Calculated properties

Task: estimate the PBEsol result for an atomically thin sheet of NaIn₂Ga₃O₆ (sodium indium gallium oxide) (remark: doubtful: it includes the strain energy of another functional's geometry).
Answer: energy of mixing from InGaO2 and NaGaO2 as such sheets -68.26 meV/atom